First-principles data

formula; symmetry; system; theory; remark; result
2H-NbSe2; -; W incorporated on the Nb sublattice (WNb), site fraction 1/8; v2-sregTM; -; density of states within about 0.4 eV of the Fermi energy 0.645 states/eV per atom
Hf2S4Se3Ta2Te; -; 2D sheet; GGA-PBEsol; -; "density of states within about 0.4 eV of the Fermi energy 0.371 states/eV per atom; E_mix (reference: HfTaS2Se2 and HfTaS2Te2 sheets of the same type) 2.277 meV atom⁻¹"
ordered Mg0.75Zn0.25Ga; P-1, #2; -; r²SCAN; -; density of states within about 0.4 eV of the Fermi energy 0.323 states/eV per atom
AsS2Sc4Si; P2/m, #10; neutral missing Si atom (VSi), supercell of 32 atoms; GGA-PBEsol; -; density of states within about 0.4 eV of the Fermi energy 0.347 states/eV per atom
Al2La3O7; I4/mmm, #139; Sr incorporated on the La sublattice (SrLa) (9-fold site), site fraction 1/12; r²SCAN; doubtful; density of states within about 0.4 eV of the Fermi energy 0.135 states/eV per atom
Pd3SiSr; C2/m, #12; Ag incorporated on the Pd sublattice (AgPd) (12-fold site), site fraction 1/18; HSE03; -; density of states within about 0.4 eV of the Fermi energy 0.346 states/eV per atom
F6Li2W; P-31m, #162; neutral antisite W on the Li sublattice (WLi), supercell of 27 atoms; rVV10; -; density of states within about 0.4 eV of the Fermi energy 0.825 states/eV per atom
C5Si7; Pm, #6; neutral missing C atom (VC) (site 1 of 5), supercell of 48 atoms; GFN1-xTB (tight binding); -; density of states within about 0.4 eV of the Fermi energy 0.248 states/eV per atom
GaSc3Zn2; P4/mmm, #123; neutral missing Sc atom (VSc) (next to 4 Ga and 4 Zn), supercell of 24 atoms; r²SCAN; -; density of states within about 0.4 eV of the Fermi energy 0.701 states/eV per atom
Co3RuSi8; Fmmm, #69; Au incorporated on the Co sublattice (AuCo) (site 2 of 2), site fraction 1/6; HSE; -; density of states within about 0.4 eV of the Fermi energy 0.239 states/eV per atom
Fe9Se4S4; I4/mmm; -; SOGGA; doubtful; "density of states within about 0.4 eV of the Fermi energy 1.031 states/eV per atom; spin polarisation of the electronic states near the Fermi level -56.23 %; maximum atom-resolved spin moment 1.207 μB"
HfPdSi; P31m, #157; -; WC; -; density of states within about 0.4 eV of the Fermi energy 0.428 states/eV per atom